Computed values

When the (001) surface plane of Mn2Bi3SbS8 in Cm (alternative termination) is calculated with r2SCAN+rVV10, the surface formation energy is 0.3 J/m2.
We ran r2SCAN on the (0001) surface plane of BiTe in P-3m1 and found that its E_vac − E_F is 4.6 eV.
When Hf3Ba4O9F2 in P4/nmm is calculated with r2SCAN+rVV10 (remark: or more), the maximum directional electron effective mass is 50 m_e and the m_h* along the heaviest direction is 50 m_e.
When the (20-1) surface plane of Sb8Te in C2/m is calculated with r2SCAN+rVV10, the E_vac − E_F is 4.2 eV.